Calculated properties

Q: What does r²SCAN + spin-orbit coupling give for CsF5 in P63/mmc?
A: The spin-splitting energy ΔE (VB) is 0.00 meV, the valence-band spin-splitting coefficient α is 0.00 eV Å, the conduction-band spin splitting Δc is 0.00 meV and the conduction band spin splitting parameter αc is 0.00 eV Å.

Q: What does r²SCAN + spin-orbit coupling give for AlVO4 in C2/m?
A: The spin-splitting energy ΔE (VB) is 0.00 meV, the valence-band spin-splitting coefficient α is 0.00 eV Å, the conduction-band spin splitting Δc is 0.00 meV and the conduction band spin splitting parameter αc is 0.00 eV Å.

Task: estimate the r²SCAN + spin-orbit coupling result for CsScGeS3 in P21/m.
Answer: spin-splitting energy ΔE (VB) 0.00 meV, valence-band spin-splitting coefficient α 0.00 eV Å, conduction-band spin splitting Δc 0.00 meV and conduction band spin splitting parameter αc 0.00 eV Å

Task: estimate the r²SCAN + spin-orbit coupling result for cubic CaLu₂O₄ in Fd3̄m, #227.
Answer: spin-splitting energy ΔE (VB) 0.00 meV, valence-band spin-splitting coefficient α 0.00 eV Å, conduction-band spin splitting Δc 0.00 meV and conduction band spin splitting parameter αc 0.00 eV Å

Task: estimate the r²SCAN + spin-orbit coupling result for rhombohedral Rb₄La₃ScSe₈ in R3̄m, #166.
Answer: spin-splitting energy ΔE (VB) 0.00 meV, valence-band spin-splitting coefficient α 0.00 eV Å, conduction-band spin splitting Δc 0.00 meV and conduction band spin splitting parameter αc 0.00 eV Å

Q: What does r²SCAN + spin-orbit coupling give for trigonal AcScMoO₆ in P312, #149?
A: The spin-splitting energy ΔE (VB) is 6 meV, the valence-band spin-splitting coefficient α is 0.15 eV Å and the conduction-band spin splitting Δc is 1 meV.

Q: What does r²SCAN + spin-orbit coupling give for triclinic C₂₈H₃₆O₂S₄Si₂ in P1̄, #2?
A: The spin-splitting energy ΔE (VB) is 0.00 meV, the valence-band spin-splitting coefficient α is 0.00 eV Å, the conduction-band spin splitting Δc is 0.00 meV and the conduction band spin splitting parameter αc is 0.00 eV Å.

Q: What does r²SCAN + spin-orbit coupling give for tetragonal sodium hexafluoroplatinate(IV) (Na₂PtF₆) in P4₂/mnm, #136?
A: The spin-splitting energy ΔE (VB) is 0.00 meV, the valence-band spin-splitting coefficient α is 0.00 eV Å, the conduction-band spin splitting Δc is 0.00 meV and the conduction band spin splitting parameter αc is 0.00 eV Å.

Q: What does r²SCAN + spin-orbit coupling give for trigonal K₃PaTa₂O₉ in P3̄m1, #164?
A: The spin-splitting energy ΔE (VB) is 0.00 meV, the valence-band spin-splitting coefficient α is 0.00 eV Å, the conduction-band spin splitting Δc is 0.00 meV and the conduction band spin splitting parameter αc is 0.00 eV Å.

Task: estimate the r²SCAN + spin-orbit coupling result for PbSn3S4 in Pm.
Answer: spin-splitting energy ΔE (VB) 6 meV, conduction-band spin splitting Δc 14 meV and conduction band spin splitting parameter αc 0.29 eV Å

Task: estimate the r²SCAN + spin-orbit coupling result for monoclinic sulfurous oxychloride (SOCl₂) in P2₁/c, #14.
Answer: spin-splitting energy ΔE (VB) 0.00 meV, valence-band spin-splitting coefficient α 0.00 eV Å, conduction-band spin splitting Δc 0.00 meV and conduction band spin splitting parameter αc 0.00 eV Å

Q: What does r²SCAN + spin-orbit coupling give for monoclinic (NH₃OH)₂SiF₆·2H₂O in C2/c, #15?
A: The spin-splitting energy ΔE (VB) is 0.00 meV, the valence-band spin-splitting coefficient α is 0.00 eV Å, the conduction-band spin splitting Δc is 0.00 meV and the conduction band spin splitting parameter αc is 0.00 eV Å.

Task: estimate the r²SCAN + spin-orbit coupling result for trigonal Cs₃KCd₂Cl₈ in P3̄m1, #164.
Answer: spin-splitting energy ΔE (VB) 0.00 meV, valence-band spin-splitting coefficient α 0.00 eV Å, conduction-band spin splitting Δc 0.00 meV and conduction band spin splitting parameter αc 0.00 eV Å

Task: estimate the r²SCAN + spin-orbit coupling result for orthorhombic CsBa₂PaS₅ in Immm, #71.
Answer: spin-splitting energy ΔE (VB) 0.00 meV, valence-band spin-splitting coefficient α 0.00 eV Å, conduction-band spin splitting Δc 0.00 meV and conduction band spin splitting parameter αc 0.00 eV Å

Q: What does r²SCAN + spin-orbit coupling give for rhombohedral ZnThN₂ in R3̄m, #166?
A: The spin-splitting energy ΔE (VB) is 0.00 meV, the valence-band spin-splitting coefficient α is 0.00 eV Å, the conduction-band spin splitting Δc is 0.00 meV and the conduction band spin splitting parameter αc is 0.00 eV Å.

Q: What does r²SCAN + spin-orbit coupling give for C4H4N6S2 in C2/c?
A: The spin-splitting energy ΔE (VB) is 0.00 meV, the valence-band spin-splitting coefficient α is 0.00 eV Å, the conduction-band spin splitting Δc is 0.00 meV and the conduction band spin splitting parameter αc is 0.00 eV Å.

Q: What does r²SCAN + spin-orbit coupling give for triclinic titanium azide trichloride (Ti(N₃)Cl₃) in P1̄, #2?
A: The spin-splitting energy ΔE (VB) is 0.00 meV, the valence-band spin-splitting coefficient α is 0.00 eV Å, the conduction-band spin splitting Δc is 0.00 meV and the conduction band spin splitting parameter αc is 0.00 eV Å.

Q: What does r²SCAN + spin-orbit coupling give for trigonal BaCaCr₂O₈ in P3̄m1, #164?
A: The spin-splitting energy ΔE (VB) is 0.00 meV, the valence-band spin-splitting coefficient α is 0.00 eV Å, the conduction-band spin splitting Δc is 0.00 meV and the conduction band spin splitting parameter αc is 0.00 eV Å.

Task: estimate the r²SCAN + spin-orbit coupling result for monoclinic LiHI in C2/m, #12.
Answer: spin-splitting energy ΔE (VB) 0.00 meV, valence-band spin-splitting coefficient α 0.00 eV Å, conduction-band spin splitting Δc 0.00 meV and conduction band spin splitting parameter αc 0.00 eV Å

Task: estimate the r²SCAN + spin-orbit coupling result for Cs2CuCl3 in C2/c.
Answer: spin-splitting energy ΔE (VB) 0.00 meV, valence-band spin-splitting coefficient α 0.00 eV Å, conduction-band spin splitting Δc 0.00 meV and conduction band spin splitting parameter αc 0.00 eV Å

Task: estimate the r²SCAN + spin-orbit coupling result for rhombohedral Li₂AgScBr₆ in R3, #146.
Answer: spin-splitting energy ΔE (VB) 110 meV and conduction-band spin splitting Δc 0.00 meV

Q: What does r²SCAN + spin-orbit coupling give for LiTl3Mo2O8 in P63mc?
A: The spin-splitting energy ΔE (VB) is 0.00 meV and the conduction-band spin splitting Δc is 92 meV.

Task: estimate the r²SCAN + spin-orbit coupling result for triclinic (H₃O)₂MgZr₂(SO₄)₆·2H₂O in P1, #1.
Answer: spin-splitting energy ΔE (VB) 0.00 meV and conduction-band spin splitting Δc 39 meV

Task: estimate the r²SCAN + spin-orbit coupling result for monoclinic K₂NaTlCl₆ in P2₁/c, #14.
Answer: spin-splitting energy ΔE (VB) 0.00 meV, valence-band spin-splitting coefficient α 0.00 eV Å, conduction-band spin splitting Δc 0.00 meV and conduction band spin splitting parameter αc 0.00 eV Å

Q: What does r²SCAN + spin-orbit coupling give for orthorhombic stannic sulfide (SnS₂) in Ibam, #72?
A: The spin-splitting energy ΔE (VB) is 0.00 meV, the valence-band spin-splitting coefficient α is 0.00 eV Å, the conduction-band spin splitting Δc is 0.00 meV and the conduction band spin splitting parameter αc is 0.00 eV Å.

Task: estimate the r²SCAN + spin-orbit coupling result for orthorhombic Cs₂TiSnO₄ in Pmmn, #59.
Answer: spin-splitting energy ΔE (VB) 0.00 meV, valence-band spin-splitting coefficient α 0.00 eV Å, conduction-band spin splitting Δc 0.00 meV and conduction band spin splitting parameter αc 0.00 eV Å

Task: estimate the r²SCAN + spin-orbit coupling result for CaPdCl6 in P-31c.
Answer: spin-splitting energy ΔE (VB) 0.00 meV, valence-band spin-splitting coefficient α 0.00 eV Å, conduction-band spin splitting Δc 0.00 meV and conduction band spin splitting parameter αc 0.00 eV Å

Task: estimate the r²SCAN + spin-orbit coupling result for orthorhombic cadmium selenate (CdSeO₄) in Pmn2₁, #31.
Answer: spin-splitting energy ΔE (VB) 0.00 meV and conduction-band spin splitting Δc 0.00 meV

Task: estimate the r²SCAN + spin-orbit coupling result for orthorhombic RbPbScF₆ in Imma, #74.
Answer: spin-splitting energy ΔE (VB) 0.00 meV, valence-band spin-splitting coefficient α 0.00 eV Å, conduction-band spin splitting Δc 0.00 meV and conduction band spin splitting parameter αc 0.00 eV Å

Q: What does r²SCAN + spin-orbit coupling give for C8H9NO4S in P-1?
A: The spin-splitting energy ΔE (VB) is 0.00 meV, the valence-band spin-splitting coefficient α is 0.00 eV Å, the conduction-band spin splitting Δc is 0.00 meV and the conduction band spin splitting parameter αc is 0.00 eV Å.

Task: estimate the r²SCAN + spin-orbit coupling result for Fr4BeBi2 in R-3m.
Answer: spin-splitting energy ΔE (VB) 0.00 meV, valence-band spin-splitting coefficient α 0.00 eV Å, conduction-band spin splitting Δc 0.00 meV and conduction band spin splitting parameter αc 0.00 eV Å

Task: estimate the r²SCAN + spin-orbit coupling result for SrSnSe2 in P21/c.
Answer: spin-splitting energy ΔE (VB) 0.00 meV, valence-band spin-splitting coefficient α 0.00 eV Å, conduction-band spin splitting Δc 0.00 meV and conduction band spin splitting parameter αc 0.00 eV Å